Simulation summary

* dried amorphous SiO2, with strained, exposed Si and 1.4 free OH per nm², C atom (bonded to H, O and C) of intact adsorbed MeCHO, coverage 0.69 per nm²: r2SCAN ΔSCF on r2SCAN+rVV10 geometries (remark: not checked against measurements; one small patch, and a learned potential made the glass; the surface is metastable, as it has a lower form; at best metastable, as a reacted form is lower; less sure, as electrons probably drifted into a level that the hole pulls down) core-level C 1s binding-energy shift (relative to C bonded to H, O and C in gaseous MeCHO) 0.62 eV, final-state (screening) part of the C 1s shift (relative to C bonded to H, O and C in gaseous MeCHO) -2.24 eV
* amorphous Al2O3 with 7.2 OH per nm², C atom (bonded to H, N and C; one of 2 alike) of intact adsorbed pyridine, coverage 0.90 per nm²: PBEsol ΔSCF on r2SCAN+rVV10 geometries (remark: not checked against measurements; one small patch, and a learned potential made the glass; the surface is metastable, as it has a lower form; less sure, as electrons probably drifted into a level that the hole pulls down) core-level C 1s binding-energy shift (relative to C bonded to H, N and C in gaseous pyridine) 0.11 eV
* clean RuAl(110) slab, C atom (bonded to 2 H, C and Ru; one of 2 alike) of intact adsorbed tricarbonyl(2,3-dimethylbutadiene)ruthenium, coverage 1.00 × 10¹⁴ cm⁻²: RPBE ΔSCF on r2SCAN+rVV10 geometries (remark: not checked against measurements; at best metastable, as a reacted form is lower) core-level C 1s binding-energy shift (relative to C bonded to 2 H, C and Ru in gaseous Ru(dmbd)(CO)3, after adding the adsorbate-free surface's work function) -1.45 eV
* clean (110) surface of tungsten, C atom (in C8H8O2Ru; bonded to H, 2 C and Ru; one of 4 alike) of reacted tricarbonyl(1,3-cyclohexadiene)ruthenium (split into C8H8O2Ru (on W) and CO (on W)), coverage 0.88 × 10¹⁴ cm⁻²: r2SCAN ΔSCF on r2SCAN+rVV10 geometries (remark: not checked against measurements; other products may be lower) core-level C 1s binding-energy shift (relative to C bonded to H, 2 C and Ru in gaseous Ru(chd)(CO)3, 1.43, 1.51 and 2.22 Å from its heavy neighbours, after adding the adsorbate-free surface's work function) -1.54 eV, initial-state part of the C 1s shift (relative to C bonded to H, 2 C and Ru in gaseous Ru(chd)(CO)3, 1.43, 1.51 and 2.22 Å from its heavy neighbours, after adding the adsorbate-free surface's work function) 0.77 eV, final-state (screening) part of the C 1s shift (relative to C bonded to H, 2 C and Ru in gaseous Ru(chd)(CO)3, 1.43, 1.51 and 2.22 Å from its heavy neighbours, after adding the adsorbate-free surface's work function) -2.31 eV
* β-Si$_3$N$_4$(0001) surface with 6.0 NH$_2$ and 6.0 NH groups per nm², C atom (in C7H9Ru; bonded to 3 C and Ru) of the adsorbed product of the step N-H* + Ru(EtCp)2 → N-Ru(EtCp)* + EtCpH, coverage 0.67 × 10¹⁴ cm⁻²: HSE06 ΔSCF on r2SCAN+rVV10 geometries (remark: not checked against measurements; the product may have lower forms) core-level C 1s binding-energy shift (relative to C bonded to 3 C and Ru in gaseous Ru(EtCp)2) -0.91 eV
* hydroxylated monoclinic HfO2(-111), with 2.3 terminal OH and 2.3 bridging OH per nm², C atom (in C11H13Hf; bonded to 3 H and Hf) of the adsorbed product of the step O-H* + HfCp2Me2 → O-Hf(C5H5)2Me* + CH4, coverage 0.76 per nm²: HSE06 ΔSCF on r2SCAN+rVV10 geometries (remark: not checked against measurements; the product may have lower forms) core-level C 1s binding-energy shift (relative to C bonded to 3 H and Hf in gaseous HfCp2Me2) -0.27 eV
* silicon (100) surface (2×1) whose dimers each carry one hydrogen atom and one NH$_2$ group, with all the groups on the same side of the row, C atom (in C5H8O2; bonded to H and 2 C) of reacted acetylacetone (enol) (inserted into a surface Si-Si bond), coverage 0.85 × 10¹⁴ cm⁻²: r2SCAN ΔSCF on r2SCAN+rVV10 geometries (remark: not checked against measurements; other products may be lower) shift in carbon 1s binding energy from that of carbon bonded to hydrogen and 2 carbon atoms in acetylacetone vapour -1.94 eV, initial-state part of the C 1s shift (relative to C bonded to H and 2 C in gaseous Hacac) -0.20 eV, final-state (screening) part of the C 1s shift (relative to C bonded to H and 2 C in gaseous Hacac) -1.74 eV
* clean (0001) surface of ruthenium, C atom (in C2H5S; bonded to 2 H, C and S) of the adsorbed product of the step EtSH → SEt* + H* (EtSH dissociates at a bond to H), coverage 0.99 × 10¹⁴ cm⁻²: RPBE ΔSCF on r2SCAN+rVV10 geometries (remark: not checked against measurements; the product may have lower forms) core-level C 1s binding-energy shift (relative to C bonded to 2 H, C and S in gaseous EtSH, after adding the adsorbate-free surface's work function) -1.67 eV
* O/TiN(111) (1 ML in bulk-continuation N sites, 1/3 of the O present as OH), C atom (in C6H19N2Si, which has no bond to the surface; bonded to 3 H and Si; C-Si 1.84 Å) of reacted SiMe2(NMe2)2 (turned into C6H19N2Si (with H from the slab, with no bond to the surface)), coverage 1.08 × 10¹⁴ cm⁻²: RPBE ΔSCF on r2SCAN+rVV10 geometries (remark: not checked against measurements; an idealized termination; other products may be lower; the hole is probably overscreened in this small cell; a charge-transfer final state, so the main line may lie higher) binding-energy shift ΔE$_B$ of the C 1s level from that of C bound to 3 H and Si in gaseous (CH3)2Si[N(CH3)2]2 after addition of the adsorbate-free surface's work function φ -0.44 eV
* clean GaN(10$\bar{1}$0) slab, C atom (in C6H18HfN3; bonded to 3 H and N; one of 6 alike) of the adsorbed product of the step Hf(NMe2)4 → Hf(NMe2)3* + NMe2*, coverage 1.01 × 10¹⁴ cm⁻²: HSE06 ΔSCF on r2SCAN+rVV10 geometries (remark: not checked against measurements; the product may have lower forms) C 1s core-electron binding energy shift (ΔCEBE) relative to C coordinated by 3 H and one N in the free TDMAH molecule 0.34 eV
* O(2×1)/Mo(110) with threefold-hollow adsorption at θ_O = 0.5, C atom (in C2H5S; bonded to 2 H, C and S) of reacted EtSH (split into C2H5S (on Mo) and H (on Mo)), coverage 0.89 × 10¹⁴ cm⁻²: r2SCAN ΔSCF on r2SCAN+rVV10 geometries (remark: not checked against measurements; other products may be lower) core-level C 1s binding-energy shift (relative to C bonded to 2 H, C and S in gaseous EtSH, after adding the adsorbate-free surface's work function) -1.81 eV, initial-state part of the C 1s shift (relative to C bonded to 2 H, C and S in gaseous EtSH, after adding the adsorbate-free surface's work function) 1.10 eV, final-state (screening) part of the C 1s shift (relative to C bonded to 2 H, C and S in gaseous EtSH, after adding the adsorbate-free surface's work function) -2.91 eV
* 4H-silicon carbide, phosphorus–oxygen defect pair (P$_{Si}$–O$_{i}$), 4H polytype, charge -1, on the Si site with 4 C at 1.88 to 1.89 Å, atom: C with 3 Si at 1.86 to 1.98 Å, 1 P at 1.88 Å and 1 O at 2.28 Å, 1.9 Å from the defect: HSE06 ΔSCF on r2SCAN geometries (remark: such values missed their lab check) ΔE$_B$(C 1s) relative to the same site in the perfect lattice -0.22 eV, ΔE$_B$(C 1s) relative to the perfect-crystal C site average -0.24 eV
* non-crystalline InGaZnO$_4$ carrying 6.9 OH per nm² of surface, C atom (bonded to 3 F and C; one of 2 alike) of intact adsorbed hexafluoroacetylacetone (enol), coverage 0.86 × 10¹⁴ cm⁻²: r2SCAN ΔSCF on r2SCAN+rVV10 geometries (remark: not checked against measurements; one small patch, and a learned potential made the glass; the surface is metastable, as it has a lower form; at best metastable, as a reacted form is lower; a bond of the surface opens) C 1s BE shift relative to the C site in gaseous H(hfac) with bonds to 3 F and C and heavy-atom neighbors at 1.32, 1.34, 1.35 and 1.54 Å -1.51 eV, initial-state part of the C 1s shift (relative to C bonded to 3 F and C in gaseous Hhfac, 1.32, 1.34, 1.35 and 1.54 Å from its heavy neighbours) -0.56 eV, final-state (screening) part of the C 1s shift (relative to C bonded to 3 F and C in gaseous Hhfac, 1.32, 1.34, 1.35 and 1.54 Å from its heavy neighbours) -0.95 eV
* cubic carbon (C) [Fd$\bar{3}$m, cubic], substitutional nitrogen dopant (N$_{C}$), charge -1, atom: C with 3 C at 1.45 to 1.46 Å, 2.2 Å from the defect: HSE06 ΔSCF on r2SCAN geometries (remark: such values missed their lab check) ΔE$_B$(C 1s) relative to the perfect crystal -5.17 eV
* clean (111) surface of iridium, C atom (bonded to H and 2 C, and to 2 Ir of the surface) of intact adsorbed (1,3-cyclohexadiene)(methylcyclopentadienyl)iridium, coverage 0.98 × 10¹⁴ cm⁻²: RPBE ΔSCF on r2SCAN+rVV10 geometries (remark: not checked against measurements; partly dissociated, with a bond stretched by over 18%) core-level C 1s binding-energy shift (relative to C bonded to H, 2 C and Ir in gaseous Ir(MeCp)(chd), 1.42, 1.43 and 2.27 Å from its heavy neighbours, after adding the adsorbate-free surface's work function) 0.18 eV
* HfZrO4 [Pc], C on O's site next to C on O's site, polar orthorhombic phase, Hf and Zr in alternate (001) planes, charge 0, on the O site with 2 Hf at 2.12 to 2.24 Å and 2 Zr at 2.15 to 2.26 Å and the O site with 2 Hf at 2.13 to 2.25 Å and 2 Zr at 2.13 to 2.26 Å, atom: C with 1 C at 1.36 Å, 2 Zr at 2.19 to 2.23 Å and 2 Hf at 2.45 to 2.82 Å, part of the defect: PBEsol ΔSCF on r2SCAN geometries (remark: such values missed their lab check) C 1s binding energy minus that of carbon substituting for oxygen in charge state -2 2.97 eV